Task: estimate the vdW-DF result for a two-dimensional crystal of Nb$_{2}$WS$_{5}$Se (Cm) (1 layer).
Answer: mean density of states in a window of roughly ±0.2 eV centred on E$_{F}$ 0.696 states/eV per atom

Q: What does r2SCAN give for the (110) surface of NpSe (Fm-3m) (10.1 Å film)?
A: The mean density of states in a window of roughly ±0.2 eV centred on E$_{F}$ is 0.798 states/eV per atom, the spin polarisation of the electronic states near the Fermi level is 43.10 % and the largest atomic spin magnetic moment is 4.243 μB.

Q: What does PBEsol give for the SrAu$_{2}$AgZn$_{2}$ (10$\bar{1}$0) surface (P$\bar{3}$m1) (11.6 Å film) (remark: doubtful)?
A: The mean density of states in a window of roughly ±0.2 eV centred on E$_{F}$ is 0.407 states/eV per atom.

Task: estimate the HSEsol result for the Pd$_{2}$B (0 1 0) surface (Pnnm) (10.2 Å film).
Answer: mean density of states in a window of roughly ±0.2 eV centred on E$_{F}$ 0.208 states/eV per atom

Q: What does HSEsol give for the Ti$_{4}$Ga$_{5}$Sn (1 1 0) surface (P4/m) (17.9 Å film)?
A: The mean density of states in a window of roughly ±0.2 eV centred on E$_{F}$ is 0.428 states/eV per atom.

Task: estimate the MS1 result for the BaCuSe$_{2}$ (0 0 1) surface (P4/nmm) (9.4 Å film).
Answer: mean density of states in a window of roughly ±0.2 eV centred on E$_{F}$ 0.457 states/eV per atom

Task: estimate the PBEsol result for the Nb$_{2}$TiMoC$_{4}$ (1 0 0) surface (I$\bar{4}$m2) (8.8 Å film).
Answer: mean density of states in a window of roughly ±0.2 eV centred on E$_{F}$ 0.463 states/eV per atom

Q: What does r2SCAN give for the Mg$_{2}$La$_{3}$Pt$_{2}$AuIn (0 1 0) surface (Amm2) (6.6 Å film)?
A: The mean density of states in a window of roughly ±0.2 eV centred on E$_{F}$ is 0.757 states/eV per atom.

Task: estimate the r²SCAN+SOC result for ScZr$_{4}$N$_{4}$ (I4/m).
Answer: mean density of states in a window of roughly ±0.2 eV centred on E$_{F}$ 0.359 states/eV per atom

Task: estimate the rev-vdW-DF2 result for the Y$_{2}$PtSi (0 1 0) surface (Amm2) (9.9 Å film).
Answer: mean density of states in a window of roughly ±0.2 eV centred on E$_{F}$ 0.854 states/eV per atom

Task: estimate the r²SCAN+rVV10 result for YbNi2P2 (I4/mmm).
Answer: mean density of states in a window of roughly ±0.2 eV centred on E$_{F}$ 0.779 states/eV per atom

Q: What does vdW-DF3-opt2 give for HfCuZn (P$\bar{6}$2m)?
A: The mean density of states in a window of roughly ±0.2 eV centred on E$_{F}$ is 0.642 states/eV per atom.

Q: What does PBEsol give for a (111) film of Mg3Ga (about 12 Å thick, with Y for the outermost Ga)?
A: The mean density of states in a window of roughly ±0.2 eV centred on E$_{F}$ is 0.721 states/eV per atom.

Q: What does PBEsol give for the Ti$_{4}$TaRu$_{5}$ (1 1 0) surface (P4/mmm) (8.7 Å film)?
A: The mean density of states in a window of roughly ±0.2 eV centred on E$_{F}$ is 0.715 states/eV per atom.

Task: estimate the r²SCAN+rVV10+SOC result for the RhPt$_{4}$ (10$\bar{1}$1) surface (R$\bar{3}$m) (9.5 Å film).
Answer: mean density of states in a window of roughly ±0.2 eV centred on E$_{F}$ 1.606 states/eV per atom

Task: estimate the HSE06 result for the Rb$_{2}$NaHgF$_{6}$ (1 0 0) surface (I4/m) (9.2 Å film).
Answer: mean density of states in a window of roughly ±0.2 eV centred on E$_{F}$ 0.588 states/eV per atom

Task: estimate the PBEsol result for the TiIrPdCu (1 1 0) surface (F$\bar{4}$3m) (8.5 Å film).
Answer: mean density of states in a window of roughly ±0.2 eV centred on E$_{F}$ 0.522 states/eV per atom

Q: What does rMS-RPBEl give for La$_{2}$PtPd (R$\bar{3}$m)?
A: The mean density of states in a window of roughly ±0.2 eV centred on E$_{F}$ is 0.533 states/eV per atom and the average electron speed at the Fermi level is 5.084 10⁵ m/s.

Q: What does r²SCAN-L give for the Ba$_{2}$PtCuZn$_{6}$ (11$\bar{2}$0) surface (R$\bar{3}$m) (9.9 Å film)?
A: The mean density of states in a window of roughly ±0.2 eV centred on E$_{F}$ is 0.490 states/eV per atom.

Task: estimate the TM result for the MoCoNi$_{2}$ (0 0 1) surface (Cmcm) (8.3 Å film).
Answer: mean density of states in a window of roughly ±0.2 eV centred on E$_{F}$ 0.866 states/eV per atom

Q: What does PBEsol give for the Ta$_{2}$WTiC$_{4}$ (1 0 0) surface (I$\bar{4}$m2) (4.4 Å film) (remark: doubtful)?
A: The mean density of states in a window of roughly ±0.2 eV centred on E$_{F}$ is 0.355 states/eV per atom.

Task: estimate the r2SCAN result for the Li$_{8}$Pb$_{3}$ (1 1 0) surface (C2/m) (4.0 Å film).
Answer: mean density of states in a window of roughly ±0.2 eV centred on E$_{F}$ 0.188 states/eV per atom

Task: estimate the PBEsol result for the Ba$_{2}$CuZn (11$\bar{2}$0) surface (R3m) (8.9 Å film).
Answer: mean density of states in a window of roughly ±0.2 eV centred on E$_{F}$ 0.953 states/eV per atom

Q: What does HSE06 give for Sc2CuGe2 (C2/m)?
A: The mean density of states in a window of roughly ±0.2 eV centred on E$_{F}$ is 0.464 states/eV per atom.

Task: estimate the HSE12s result for the Ni$_{7}$Zn$_{3}$ (1 0 0) surface (C2/m) (12.4 Å film) (remark: doubtful: the run may have ended in a false, metastable or unconverged electronic or spin state).
Answer: mean density of states in a window of roughly ±0.2 eV centred on E$_{F}$ 0.204 states/eV per atom, spin polarisation of the electronic states near the Fermi level 2.16 % and largest atomic spin magnetic moment 1.032 μB

Q: What does r²SCAN+SOC give for the Ca$_{3}$Mg$_{2}$Ga (1 0 0) surface (Cmmm) (8.0 Å film)?
A: The mean density of states in a window of roughly ±0.2 eV centred on E$_{F}$ is 0.803 states/eV per atom.

Q: What does r2SCAN give for TaMo3C2N2 (P-6m2)?
A: The mean density of states in a window of roughly ±0.2 eV centred on E$_{F}$ is 0.240 states/eV per atom.

Q: What does HISS give for the (101) surface of HfTi2Al4 (I4/mmm) (12.4 Å film)?
A: The mean density of states in a window of roughly ±0.2 eV centred on E$_{F}$ is 0.492 states/eV per atom.

Task: estimate the LDA result for the (100) surface of In2AsSb (P4/nmm) (5.7 Å film) (remark: doubtful).
Answer: mean density of states in a window of roughly ±0.2 eV centred on E$_{F}$ 0.465 states/eV per atom

Task: estimate the r2SCAN result for the (001) surface of Nb (Cccm) (21.6 Å film).
Answer: mean density of states in a window of roughly ±0.2 eV centred on E$_{F}$ 1.083 states/eV per atom

Task: estimate the rMS-RPBEl result for the Ni$_{4}$Au$_{2}$Si$_{7}$ (0 0 1) surface (C2/m) (22.4 Å film).
Answer: mean density of states in a window of roughly ±0.2 eV centred on E$_{F}$ 0.308 states/eV per atom

Q: What does PBEsol give for the (001) surface of Co5Pt6Ni (Immm) (16.9 Å film)?
A: The mean density of states in a window of roughly ±0.2 eV centred on E$_{F}$ is 1.263 states/eV per atom, the spin polarisation of the electronic states near the Fermi level is -62.35 % and the largest atomic spin magnetic moment is 2.068 μB.